{"formula": "monoclinic magnesium cadmium zinc sulfide MgCdZn2S4", "sg": "Cm", "xc": "DFT-HSE06", "mean electron effective mass [electron masses]": 0.21}
{"formula": "tetragonal RaAuSeF", "sg": "P4/nmm", "xc": "EV93", "mean electron effective mass [electron masses]": 0.26}
{"formula": "trigonal SnTaAsO6", "sg": "P312", "xc": "HISS", "mean electron effective mass [electron masses]": 0.73}
{"formula": "monoclinic Al3GaS2Se4", "sg": "Cm", "xc": "r2SCAN+D4", "remark": "doubtful", "mean electron effective mass [electron masses]": 0.44}
{"formula": "Hf2ZrS4Se2", "sg": "Cm", "xc": "rVV10", "remark": "doubtful", "mean electron effective mass [electron masses]": 0.61}
{"formula": "rhombohedral sodium yttrium indium chloride NaYIn2Cl6", "sg": "R3", "xc": "DFT-r2SCAN", "mean electron effective mass [electron masses]": 0.87}
{"formula": "trigonal LuHfSbO6", "sg": "P312", "xc": "DFT-r2SCAN", "mean electron effective mass [electron masses]": 0.44}
{"formula": "monoclinic Rb2HfCl2Br4", "sg": "C2/m", "xc": "DFT-r2SCAN", "remark": "doubtful", "mean electron effective mass [electron masses]": 1.56}
{"formula": "trigonal Ga4Al2AsSb5", "sg": "P3m1", "xc": "DFT-HSE06", "remark": "doubtful: the gap is so narrow that the bands may be inverted", "mean electron effective mass [electron masses]": 0.06}
{"formula": "orthorhombic K4Br3Cl", "sg": "Imm2", "xc": "DFT-PBEsol", "mean electron effective mass [electron masses]": 0.47}
{"formula": "CaCdO2", "sg": "R-3m", "xc": "mTASK", "mean electron effective mass [electron masses]": 0.35}
{"formula": "rhombohedral K2PbSeSO8", "sg": "R3m", "xc": "r2SCAN+rVV10", "remark": "doubtful", "mean electron effective mass [electron masses]": 0.94}
{"formula": "InGa2AlAsSb3", "sg": "Cm", "xc": "DFT-r2SCAN", "mean electron effective mass [electron masses]": 0.04}
{"formula": "rhombohedral strontium tin fluoride SrSnF6", "sg": "R-3m", "xc": "DFT-r2SCAN", "mean electron effective mass [electron masses]": 0.59}
{"formula": "ScInN2", "sg": "R-3m", "xc": "MVS", "mean electron effective mass [electron masses]": 0.69}
{"formula": "orthorhombic Na2HgSiS2Se2", "sg": "Fmm2", "xc": "DFT-HSE06", "mean electron effective mass [electron masses]": 0.22}
{"formula": "monoclinic Ba4Ag2AsP", "sg": "P2/m", "xc": "HISS", "remark": "doubtful", "mean electron effective mass [electron masses]": 0.33}
{"formula": "monoclinic potassium hafnium oxide KHfO3", "sg": "C2/m", "xc": "vdW-DF-cx", "remark": "doubtful", "mean electron effective mass [electron masses]": 2.28}
{"formula": "monoclinic Ba3NF3", "sg": "P2_1/m", "xc": "DFT-r2SCAN", "mean electron effective mass [electron masses]": 0.70}
{"formula": "rhombohedral strontium bismuth indium oxide SrBi2In2O7", "sg": "R32", "xc": "DFT-PBEsol", "mean electron effective mass [electron masses]": 1.21}
{"formula": "monoclinic indium bismuth sulfide InBiS4", "sg": "P2/c", "xc": "DFT-HSE06", "mean electron effective mass [electron masses]": 0.26}
{"formula": "tetragonal lithium scandium gallium telluride Li2ScGaTe4", "sg": "I-4", "xc": "DFT-HSE06", "mean electron effective mass [electron masses]": 0.57}
{"formula": "orthorhombic sodium beryllium sulfide Na2BeS2", "sg": "Ibam", "xc": "DFT-r2SCAN", "mean electron effective mass [electron masses]": 0.33}
{"formula": "BeZn3SeTe3", "sg": "Pmm2", "xc": "r2SCAN+rVV10", "mean electron effective mass [electron masses]": 0.22}
{"formula": "monoclinic InGaAlP2As", "sg": "Cm", "xc": "DFT (LDA)", "mean electron effective mass [electron masses]": 0.10}
{"formula": "trigonal barium hafnium titanium oxide Ba3HfTi2O9", "sg": "P-3m1", "xc": "DFT-PBEsol", "mean electron effective mass [electron masses]": 0.62}
{"formula": "rhombohedral zinc gallium bismuth oxide Zn2GaBiO6", "sg": "R3", "xc": "DFT-r2SCAN", "mean electron effective mass [electron masses]": 0.20}
{"formula": "Cd3Mg5S6Se2", "sg": "P3m1", "xc": "DFT-r2SCAN", "mean electron effective mass [electron masses]": 0.27}
{"formula": "trigonal calcium manganese oxide CaMn2O8", "sg": "P-3m1", "xc": "optB88-vdW", "mean electron effective mass [electron masses]": 1.70}
{"formula": "rhombohedral InAl3PSb3", "sg": "R3m", "xc": "DFT-HSE06", "mean electron effective mass [electron masses]": 0.12}
{"formula": "orthorhombic calcium magnesium sulfide CaMgS2", "sg": "Cmcm", "xc": "DFT (LDA)", "remark": "doubtful", "mean electron effective mass [electron masses]": 1.03}
{"formula": "TeSO4", "sg": "Ima2", "xc": "DFT-r2SCAN", "mean electron effective mass [electron masses]": 0.65}